DFT results

Within DFT (r2SCAN), a Zn atom (bonded to 4 O; 3.30 Å from the defect) at an O vacancy holding two H (charge 0; as two H on metals; the missing O was bonded to 1 In and 3 Zn; nearest metals Zn at 1.9 Å, In at 2.0 Å, Zn at 2.1 Å, Zn at 2.9 Å and Zn at 3.1 Å) in low-density amorphous InGaZnO$_4$ (4.75 g/cm³) (remark: such values missed their lab check; a learned potential made the glass) is found to have a nuclear quadrupole coupling constant C_Q of ⁶⁷Zn of -21.4 MHz and a quadrupolar asymmetry of 0.78.